Calculated properties

According to transition-state theory on rev-vdW-DF2//r²SCAN+rVV10, the reaction MoCl5 → MoCl4* + Cl* at a full inhibitor layer of (dimethylamino)trimethylsilane (bound by SiMe3(NMe2) + H* → SiC3H9* + C2H7N; 2.7 per nm²) on amorphous WO3 with 4.1 OH per nm² (a model of tungsten's native oxide) (1.46 nm² cell, gas at 10 Pa) (remark: not checked against measurements; a higher saddle may lie on the way; an unconfirmed saddle; one patch of a glass that a learned potential made; with estimated vibrations) has an Arrhenius activation energy at 400 °C, relative to the adsorbed state of 1.18 eV, a base-10 logarithm of the unimolecular rate constant from the adsorbed state in s⁻¹ at 400 °C of 2.3 and a log₁₀ of the forward reaction rate per surface site (s⁻¹) at 400 °C, back reaction ignored of -8.0.
At the transition-state theory on r²SCAN+rVV10 level, the reaction Mo(NtBu)2(NMe2)2 → Mo(NtBu)2(NMe2)* + NMe2* (Mo(NtBu)2(NMe2)2 = bis(tert-butylimido)bis(dimethylamido)molybdenum) at a full inhibitor layer of ethanol (bound by EtOH → C2H5O* + ½ H2; 5.9 per nm²), less one molecule per cell, on bare Mo(110) (1.54 nm² cell, gas at 10 Pa) (remark: not checked against measurements; a lower path may exist; from a constrained structure, not a true saddle; the inhibitors move aside, over an unknown barrier; the reference layer relaxed to a lower form; with estimated vibrations) shows an Arrhenius activation energy at 250 °C, relative to the adsorbed state of 2.07 eV, a log10(ν / s⁻¹) of the reaction out of the adsorbed state at 250 °C of 8.5, a base-10 logarithm of the unimolecular rate constant from the adsorbed state in s⁻¹ at 250 °C of -11.5 and a log₁₀ of the forward reaction rate per surface site (s⁻¹) at 250 °C, back reaction ignored of -20.8.
According to transition-state theory on rev-vdW-DF2//r²SCAN+rVV10, the reaction O-H* + MoO2Cl2 → O-MoO2Cl* + HCl at a full inhibitor layer of pyridine (bound by pyridine → pyridine*; 2.1 per nm²) on amorphous SiO2 with 4.1 OH per nm² (1.45 nm² cell, gas at 10 Pa) (remark: not checked against measurements; one patch of a glass that a learned potential made; the slab has a lower form; with estimated vibrations) has an Arrhenius activation energy at 400 °C, relative to the adsorbed state of 0.90 eV, a base-10 logarithm of the unimolecular rate constant from the adsorbed state in s⁻¹ at 400 °C of 6.5, a decadic logarithm of the reverse reaction rate constant, k in s⁻¹, at 400 °C of 12.7 and a log10 of the reaction probability per surface collision at 400 °C of -4.7.
At the transition-state theory on r²SCAN+rVV10 level, the reaction Si(nPr)(OMe)3 → Si(nPr)(OMe)2* + OMe* (Si(nPr)(OMe)3 = trimethoxy(propyl)silane) on clean W(110) (surface cell area 1.13 nm², p = 10 Pa) (remark: this method missed its lab check on sticking probabilities; the adsorbed molecule has a nearly broken bond) shows an Arrhenius activation energy at 250 °C, relative to the adsorbed state of 0.13 eV, a log10(ν / s⁻¹) of the reaction out of the adsorbed state at 250 °C of 13.6 and a base-10 logarithm of the unimolecular rate constant from the adsorbed state in s⁻¹ at 250 °C of 12.3.
At the transition-state theory on r²SCAN+rVV10 level, the reaction O-H* + MoO2Cl2 → O-MoO2Cl* + HCl at a full inhibitor layer of (dimethylamino)trimethylsilane (bound by SiMe3(NMe2) + H* → SiC3H9* + C2H7N; 2.7 per nm²) on amorphous Al2O3 with 7.2×10¹⁴ OH/cm² (surface cell area 1.11 nm², p = 10 Pa) (remark: not checked against measurements; one patch of a glass that a learned potential made; the slab has a lower form; with estimated vibrations) shows an Arrhenius activation energy at 400 °C, relative to the adsorbed state of 0.73 eV, a log10(ν / s⁻¹) of the reaction out of the adsorbed state at 400 °C of 11.8, a base-10 logarithm of the unimolecular rate constant from the adsorbed state in s⁻¹ at 400 °C of 6.3, a decadic logarithm of the reverse reaction rate constant, k in s⁻¹, at 400 °C of 12.2 and a log10 of the reaction probability per surface collision at 400 °C of -6.3.
According to transition-state theory on r²SCAN+rVV10, the reaction C3H9OSi* + H2O → C3H10OSi + OH* at a full inhibitor layer of (dimethylamino)trimethylsilane (bound by SiMe3(NMe2) + H* → SiC3H9* + C2H7N; 3.4 per nm²) on amorphous TiO2 with 4.1×10¹⁴ OH/cm² (surface cell area 1.46 nm², p = 10 Pa) (remark: this method missed its lab check on layers' densities and losses; one patch of a glass that a learned potential made) has an Arrhenius activation energy at 250 °C, relative to the adsorbed state of 0.61 eV, a log10(ν / s⁻¹) of the reaction out of the adsorbed state at 250 °C of 11.4, a base-10 logarithm of the unimolecular rate constant from the adsorbed state in s⁻¹ at 250 °C of 5.5, a decadic logarithm of the reverse reaction rate constant, k in s⁻¹, at 250 °C of 12.6 and a log10 of the reaction probability per surface collision at 250 °C of -6.2.
At the transition-state theory on optB88-vdW//r²SCAN+rVV10 level, the reaction O-H* + Hf(MeCp)2Me(OMe) → O-Hf(MeCp)2(OMe)* + CH4 (Hf(MeCp)2Me(OMe) = methoxo(methyl)bis(methylcyclopentadienyl)hafnium) at a full inhibitor layer of acetylacetone (enol) (bound by Hacac + OH* → C5H7O2* + H2O; 3.3 per nm²), less one molecule per cell, on amorphous HfO2 with 6.7×10¹⁴ OH/cm² (surface cell area 1.19 nm², p = 10 Pa) (remark: not checked against measurements; an unconfirmed saddle; one patch of a glass that a learned potential made; with estimated vibrations) shows an Arrhenius activation energy at 250 °C, relative to the adsorbed state of 1.78 eV, a base-10 logarithm of the unimolecular rate constant from the adsorbed state in s⁻¹ at 250 °C of -7.1, a decadic logarithm of the reverse reaction rate constant, k in s⁻¹, at 250 °C of -7.6 and a log10 of the reaction probability per surface collision at 250 °C of -16.2.
According to transition-state theory on r²SCAN+rVV10, the reaction butanal → C4H7O* + H* (by C-H scission) on clean Co(0001) (surface cell area 0.84 nm², p = 10 Pa) (remark: this method missed its lab check on sticking probabilities) has an Arrhenius activation energy at 250 °C, relative to the adsorbed state of 0.11 eV, a log10(ν / s⁻¹) of the reaction out of the adsorbed state at 250 °C of 13.0, a base-10 logarithm of the unimolecular rate constant from the adsorbed state in s⁻¹ at 250 °C of 11.8, a decadic logarithm of the reverse reaction rate constant, k in s⁻¹, at 250 °C of 8.3 and a log10 of the reaction probability per surface collision at 250 °C of 0.0.